DFT results

A substitutional zinc impurity at the tin site adjacent to a substitutional antimony impurity at the tin site in tetragonal rutile tin dioxide (charge -1, atom: Sb with 6 O at 1.94 to 2.04 Å, part of the defect) was studied in PBEsol ΔSCF on r2SCAN geometries (remark: such values missed their lab check, which had only other elements), where its core-level Sb 3d binding-energy shift (relative to Sb on Sn's site at charge +1) equals -0.93 eV.
Sb on Si's site next to interstitial C in diamond cubic Si [Fd-3m] (charge +1, atom: Sb with 4 Si at 2.57 to 2.69 Å, part of the defect) was studied in PBEsol ΔSCF on r2SCAN geometries (remark: such values missed their lab check, which had only other elements; one k-point can split like atoms by about 0.3 eV), where its core-level Sb 3d binding-energy shift (relative to Sb on Si's site at charge +1) equals -0.07 eV.